DFT-PBEsol predicts that the (111) surface of HfRh3B (space group Pm-3m) has an E_vac − E_F of 5.1 eV.
DFT-r2SCAN predicts that the (10-10) surface of Ti2W (space group P-3m1) has an E_vac − E_F of 3.4 eV.
DFT-r2SCAN gives the (11-20) surface of Sc2Pd3Ga (space group P-3m1) an E_vac − E_F of 3.8 eV.
r2SCAN+rVV10 gives the (110) surface of L12 Pd3Sn (space group Pm-3m) an E_vac − E_F of 4.7 eV.
DFT-r2SCAN predicts that the (001) surface of NdCo2Ge2 (space group I4/mmm) has an E_vac − E_F of 2.3 eV.
DFT-r2SCAN predicts that the (130) surface of Rh3Te2 (space group Cmcm) has an E_vac − E_F of 4.7 eV.
DFT-PBEsol predicts that the (01-18) surface of Ti2VMo2 (space group R-3m) has an E_vac − E_F of 4.2 eV.
DFT-r2SCAN gives the (210) surface of Mn4Pt10ZnGe (space group P2/m) an E_vac − E_F of 5.0 eV.
r2SCAN+rVV10 predicts that the (210) surface of half-Heusler YbNiBi has an E_vac − E_F of 3.8 eV.
r2SCAN+rVV10 predicts that the (131) surface of LaTh2As3 (space group C2/m) has an E_vac − E_F of 2.9 eV.
DFT-r2SCAN predicts that the (0001) surface of Nb5Sn (space group P-3m1) has an E_vac − E_F of 4.5 eV.
DFT-r2SCAN gives the (110) surface of Co12Pt17 (space group I-43m) an E_vac − E_F of 5.2 eV.
DFT-r2SCAN predicts that the (11-22) surface of ω-zirconium (space group P6/mmm) has an E_vac − E_F of 3.7 eV. Experimentally, Zr (P63/mmc) has a work function of 4.12 eV (thermionic emission).
DFT-r2SCAN gives the (001) surface of Ni5Al6 (space group Immm) (no spin) an E_vac − E_F of 4.8 eV.
r2SCAN+rVV10 predicts that the (10-1) surface of CaAs2P (space group P-1) has an E_vac − E_F of 4.9 eV.
RPBE gives the (101) surface of InSn2Bi (space group Pmmn) an E_vac − E_F of 3.8 eV.
DFT-r2SCAN predicts that the (100) surface of Y5Ge2Sb2 (space group Cmce) has an E_vac − E_F of 4.1 eV.
r2SCAN+rVV10 gives the (210) surface of RhTe2 (space group Pa-3) an E_vac − E_F of 4.8 eV.
DFT-r2SCAN predicts that the (100) surface of Nb4VZnSb2 (space group I4/mcm) has an E_vac − E_F of 4.3 eV.
DFT-PBEsol predicts that the (105) surface of ThGa2 (space group I4_1/amd) has an E_vac − E_F of 4.0 eV.
r2SCAN+rVV10 gives the (211) surface of Sc2RuRh (space group Fm-3m) an E_vac − E_F of 3.6 eV.
DFT-r2SCAN predicts that the (105) surface of Fe5Ni4 (space group I4/mmm) has an E_vac − E_F of 4.5 eV.
DFT-r2SCAN predicts that the (01-18) surface of ScSnO2 (space group R-3m) has an E_vac − E_F of 3.9 eV.
DFT-r2SCAN predicts that the (10-14) surface of Pd6Al (space group R-3m) has an E_vac − E_F of 4.8 eV.